Formula	Space group	Case	Functional	Remark	Result	expt.
SnSiO4	#65	-	TPSS	doubtful: it includes the strain energy of another functional's geometry	energy of formation -2.15 eV per atom	-
orthorhombic FeSe2	-	Se-site Sb, on 1 of 16 sublattice sites	GGA-PBE	doubtful: the moment doesn't fit the electron count, so bands are partly filled on this k-mesh	net spin moment of the cell 0.817 μB; largest spin moment on one atom 0.158 μB	-
WMoS2Te2	#8	two-dimensional crystal, 1-layer	PBE0@PBE	doubtful	ionization potential 6.37 eV	-
Cd4SSeTe2	#156	neutral missing Cd atom (next to 4 Te), supercell of 32 atoms	GGA-PBE	-	mean outward shift of the defect site's first shell of neighbours -0.287 Å; largest shift of a host atom 0.292 Å	-
ε-Ag3Sn (100)	-	9.8 Å thick film	PBE+D3(BJ)	-	density of states within about 0.2 eV of the Fermi level 0.274 states/eV per atom	-
Ti2WSi6	-	slab cut parallel to the (100) plane, ~8 Å slab cut parallel to {001} of the tetragonal parent structure, with Ge occupying the outermost Si sites	GGA-PBEsol	-	mean distance to the nearest neighbour 2.565 Å; height between the outermost atoms 7.803 Å; distance from a replaced site to the nearest atom of the rest of the film 2.518 Å	-
Ca2PbO4 (010)	#55	4.9 Å thick film	MS2	-	electron affinity 2.95 eV	-
FeB-type YNi (010)	-	8.2 Å thick film	r²SCAN	-	density of states within about 0.2 eV of the Fermi level 0.711 states/eV per atom	-
TaW3Si8	#69	Si-site Ga (next to 5 Si and 5 W), on 1 of 16 sublattice sites	r²SCAN	-	density of states within about 0.4 eV of the Fermi level 0.237 states/eV per atom	-
SnGeSb2	P-3m1	-	GGA-PBEsol	-	density of states within about 0.4 eV of the Fermi level 0.489 states/eV per atom	-
InGa2PAs2 (100)	#119	6.1 Å thick film	GGA-PBEsol	-	ionization potential 4.90 eV	-
Ga5AsSb4	Cm	(010) surface, 8.5 Å film	r2SCAN+rVV10	-	calculated band gap 0.84 eV	bulk GaAs0.2Sb0.8 (alloy, F-43m): band gap 0.68 eV (polycrystal, 300 K, optical)
AuGa	#62	Ga-site Si, 12.5% Si doping	WC	doubtful: the k-mesh, or the interpolation on it, may be too coarse	density of states within about 0.4 eV of the Fermi level 0.262 states/eV per atom	-
Zr2AlN3	I4/mmm	(001) surface, 6.7 Å film	revPBE	-	density of states within about 0.2 eV of the Fermi level 0.359 states/eV per atom	-
Zn3O2S (100)	#44	3.5 Å thick film	PBE+D3(BJ)	-	surface energy 0.68 J/m²	-
Ge3Si	#156	Si-site In (site 3 of 3), on 1 of 9 sublattice sites	GGA-PBE	-	lattice constant a 4.020 Å; lattice constant c 19.98 Å; mean distance from the doped site to its 4 nearest neighbours 2.610 Å; change in volume per atom 1.482 %	-